Computed values

TaPd2Ni in No. 123, -3.6% equibiaxial strain in (001)
functional: HSE03
remark: without LO-TO splitting
highest zone-center phonon frequency: 264 cm⁻¹

GaAl4P5 in No. 82, +0.8% equibiaxial strain in (001)
functional: PBEsol
energy relative to the unstrained cell: 0.997 meV/atom
mean in-plane stress, positive in tension: 1.002 GPa

ZrGa2Al in P4/mmm
functional: LDA
density of states within about 0.2 eV of the Fermi level: 0.453 states/eV per atom

Sc2O2S in No. 164, under uniaxial strain of -4.5% in the [0001] direction
functional: PBEsol
energy relative to the unstrained cell: 17.12 meV/atom
uniaxial stress, positive in tension: -8.923 GPa

Cu3RhAl4 in No. 229
functional: PBEsol
formation energy: -0.44 eV per atom

BaSr2CaO4 in No. 65, -2.4% equibiaxial strain in (001)
functional: PET-OMat-S (machine-learned potential)
energy relative to the unstrained cell: 11.48 meV/atom
mean in-plane stress, positive in tension: -4.374 GPa

Ti2Cr3Mo in R-3m
functional: MACE-MPA-0 (machine-learned potential)
formation energy: -0.03 eV per atom

CuS in No. 186
functional: PBEsol
lowest optical phonon at the zone centre (negative if imaginary): 24.30 cm⁻¹